Computed values

tungsten disulfide (WS<sub>2</sub>) (P-3m1) by DFT-LDA → relative energy vs. the 2H polytype 298.7 meV per atom, near-Fermi-level density of states (DOS, window half-width ≈ 0.2 eV) 0.382 states/eV per atom, polycrystalline shear modulus in the Voigt-Reuss-Hill approximation 46.73 GPa, E<sub>VRH</sub> 113.9 GPa, isotropic Poisson ratio (VRH) 0.219 [measured: WS2 (P63/mmc): Young's modulus = 302.4 GPa (monolayer)]